Calculated properties

According to r2SCAN, CoNiP4W2 in P-3m1 has a lowest optical phonon at the zone centre (negative if imaginary) of 97.68 cm⁻¹.
At the HSE06 level, BaLaTe2 in R-3m (+2% equibiaxial strain in (0001)) shows a lowest optical phonon at the zone centre (negative if imaginary) of 82.01 cm⁻¹.
At the PET-MAD-S 1.6 (machine-learned potential) level, AlCaGaS4 in Cmcm shows a lowest optical phonon at the zone centre (negative if imaginary) of 54.37 cm⁻¹, a mean lattice thermal conductivity at 300 K of 7.461 W/(m K) and a mean lattice thermal conductivity at 300 K with a single isotope of each element of 7.522 W/(m K).
At the PBEsol level, AlMn in P4/mmm (at 10 GPa) shows a lowest optical phonon at the zone centre (negative if imaginary) of 370.3 cm⁻¹.
At the PET-OMat-S (machine-learned potential) level, BaGeIn2Mg in Imm2 shows a lowest optical phonon at the zone centre (negative if imaginary) of 26.49 cm⁻¹.
According to PET-OMat-S (machine-learned potential), Al3Cu2Ru in P4/mmm has a lowest optical phonon at the zone centre (negative if imaginary) of 113.6 cm⁻¹.
At the LDA level, AlO3Sc in P2_1/m shows a lowest optical phonon at the zone centre (negative if imaginary) of 124.2 cm⁻¹.
At the PBEsol level, GaPdPtTi in F-43m (at the lattice parameters of TiPdNiGa) shows a lowest optical phonon at the zone centre (negative if imaginary) of 90.34 cm⁻¹.
According to r2SCAN+rVV10, Ga2As2STe5 in R3m has a lowest optical phonon at the zone centre (negative if imaginary) of -29.19 cm⁻¹.
According to MACE-MPA-0 (machine-learned potential), GePtZr in F-43m has a lowest optical phonon at the zone centre (negative if imaginary) of 171.2 cm⁻¹.
According to PBEsol, Mo2NZr in P4/nmm (at the lattice parameters of ZrNb2N) has a lowest optical phonon at the zone centre (negative if imaginary) of 82.32 cm⁻¹.
At the PBEsol level, CdPb2SnTe4 in R3m (under uniaxial strain of -1% in the [0001] direction) shows a lowest optical phonon at the zone centre (negative if imaginary) of 43.87 cm⁻¹.
At the PBEsol level, AgIn2Au in I4mm shows a lowest optical phonon at the zone centre (negative if imaginary) of 47.41 cm⁻¹.
At the r2SCAN level, CoCu3 in Pmmm shows a lowest optical phonon at the zone centre (negative if imaginary) of 92.29 cm⁻¹.
At the PET-OMat-S (machine-learned potential) level, ScRhAg2 in I4/mmm shows a lowest optical phonon at the zone centre (negative if imaginary) of 100.7 cm⁻¹.
At the r2SCAN level, Cd2MgTe3 in P3m1 shows a lowest optical phonon at the zone centre (negative if imaginary) of 19.31 cm⁻¹, a mean electronic relative permittivity of 6.532 and a long-wavelength refractive index (mean over directions) of 2.556.